Calculated properties

Formula; System; Functional; Remark; Segregation energy relative to a substitutional site in bulk Ir (negative = favorable segregation) [eV]
Cl solute atom at the [001] symmetric tilt Σ5 (210) grain boundary in face-centred cubic Ir; ground-state interstitial site, Γ = 1/0.83 atoms/nm²; DFT-r2SCAN; this method missed its lab check; -0.94